Calculated properties

Calculations on C6H4Br2O2Te (Pc) (using the C6H4Br2O2Se cell parameters) with r2SCAN+D3(BJ) yield a hole mass (harmonic mean over directions) of 1.739 m_e. With DFT-r2SCAN, we obtain for CaAsP2 (P-1) a hole mass (harmonic mean over directions) of 0.460 m_e, a shear modulus (Hill average) of 31.87 GPa, a Young's modulus (Hill average) of 79.73 GPa, a Poisson's ratio (Hill average) of 0.251 and a longitudinal speed of sound in a polycrystal of 5.314 km/s. With rVV10, we obtain for C18H10Cl2 (P-1) (remark: doubtful: two programs disagree under rVV10) a hole mass (harmonic mean over directions) of 3.403 m_e. Calculations on GaMg2SbN4 (Pmc21) with DFT-r2SCAN (remark: doubtful) yield a hole mass (harmonic mean over directions) of 1.503 m_e. With vdW-DF, we obtain for C7H5IO2 (P21) a hole mass (harmonic mean over directions) of 1.960 m_e. Calculations on C16H30Si2 (P-1) (at 2 GPa) with DFT (LDA) yield a hole mass (harmonic mean over directions) of 2.801 m_e. With DFT-r2SCAN, we obtain for SnSr6SiNF (F-43m) (remark: doubtful: the gap is so narrow that the bands may be inverted) a hole mass (harmonic mean over directions) of 0.068 m_e. Calculations on MgPbZn2Se4 (I-42m) with DFT-PBEsol yield a hole mass (harmonic mean over directions) of 0.742 m_e, an elastic constant C11 of 59.36 GPa, an elastic constant C12 of 44.53 GPa, an elastic constant C13 of 44.09 GPa and an elastic constant C33 of 66.48 GPa. Calculations on carbon diselenide (CSe2) (Cmce) with TASK yield a hole mass (harmonic mean over directions) of 1.310 m_e. With DFT-r2SCAN, we obtain for Pb4SSe3 (Cmmm) (remark: doubtful) a hole mass (harmonic mean over directions) of 0.134 m_e. With r2SCAN+D3(BJ), we obtain for GaAlSe3 (Cmc21) (+2% uniaxial strain along [001], other dimensions held) a hole mass (harmonic mean over directions) of 0.735 m_e, an energy relative to the unstrained cell of 3.646 meV/atom and a uniaxial stress, positive in tension of 2.592 GPa. Calculations on InB4N5 (I-4) with GFN1-xTB (tight binding) yield a hole mass (harmonic mean over directions) of 1.377 m_e, a shear modulus (Hill average) of 166.6 GPa, a Young's modulus (Hill average) of 414.6 GPa, an elastic constant C11 of 467.8 GPa and an elastic constant C12 of 139.1 GPa. Calculations on SiN2 (Pa-3) (+2.4% (001) biaxial strain, out-of-plane dimension fixed) with DFT-r2SCAN (remark: doubtful) yield a hole mass (harmonic mean over directions) of 0.712 m_e. With MVS, we obtain for HfZrSeO5 (Pm) (-0.5% uniaxial strain along [010]) (remark: doubtful) a hole mass (harmonic mean over directions) of 0.665 m_e. Calculations on C2H2N6O4 (P21/c) (at 4 GPa) with r2SCAN+rVV10 (remark: doubtful) yield a hole mass (harmonic mean over directions) of 4.915 m_e. Calculations on AlGa6AsSb6 (Imm2) with DFT-r2SCAN yield a hole mass (harmonic mean over directions) of 0.090 m_e. With r2SCAN+D3(BJ), we obtain for La2CCl2 (P-3m1) a hole mass (harmonic mean over directions) of 2.167 m_e, a shear modulus (Hill average) of 17.80 GPa, a Young's modulus (Hill average) of 45.60 GPa, an elastic constant C11 of 95.11 GPa and an elastic constant C12 of 38.24 GPa. With DFT (LDA), we obtain for PtSnHfSe6 (R3) a hole mass (harmonic mean over directions) of 0.446 m_e. With LAK, we obtain for ferroelectric lithium tantalate (shear strain of +1.12% between the [0001] and [11-20] directions) (remark: doubtful) a hole mass (harmonic mean over directions) of 2.403 m_e. Calculations on Ge4RuP4 (P1) (-0.75% uniaxial deformation along [100]) with MVS yield a hole mass (harmonic mean over directions) of 0.991 m_e. With WC, we obtain for PbTaNO2 (P4mm) (on the lattice of CaTaNO2) a hole mass (harmonic mean over directions) of 0.291 m_e. With HSE06+D3, we obtain for Te2Se (P63mc) (remark: doubtful) a hole mass (harmonic mean over directions) of 0.303 m_e. With rev-vdW-DF2, we obtain for AgNCO (Cmcm) (at 8 GPa) a hole mass (harmonic mean over directions) of 0.643 m_e. As measured, unstrained CdTe (F-43m) has a hole mass of 0.63 m_e. With DFT-r2SCAN, we obtain for wurtzite CdTe (P63mc) (+1.6% biaxial strain in the (10-10) plane, other dimensions held) a hole mass (harmonic mean over directions) of 0.244 m_e, an energy relative to the unstrained cell of 4.322 meV/atom and a mean in-plane stress, positive in tension of 1.372 GPa. With DFT-PBEsol, we obtain for CdZn3Se3Te (Imm2) a hole mass (harmonic mean over directions) of 0.190 m_e and an energy relative to the R3m order of 2.449 meV/atom. Calculations on NbAlPb2O6 (Fm-3m) with GLLB-SC yield a hole mass (harmonic mean over directions) of 0.525 m_e. With DFT-PBEsol, we obtain for MoBiN3 (Ama2) (+1% uniaxial deformation along [100]) a hole mass (harmonic mean over directions) of 0.450 m_e, an energy relative to the unstrained cell of 0.914 meV/atom and a uniaxial stress, positive in tension of 1.952 GPa. With GLLB-SC, we obtain for Sn2GeSeTe2 (P3m1) a hole mass (harmonic mean over directions) of 0.257 m_e. With rVV10, we obtain for CIn4Cl6O (R3m) (remark: doubtful) a hole mass (harmonic mean over directions) of 1.150 m_e. Calculations on AgEuTeF (P4/nmm) with DFT-r2SCAN (remark: doubtful) yield a hole mass (harmonic mean over directions) of 3.902 m_e. With DFT-r2SCAN, we obtain for Ga4Se3S (P63mc) a hole mass (harmonic mean over directions) of 0.360 m_e. With DFT-PBEsol, we obtain for Ba2Sr4N3H3 (C2/m) (+1% biaxial strain in the (010) plane) (remark: doubtful) a hole mass (harmonic mean over directions) of 1.576 m_e.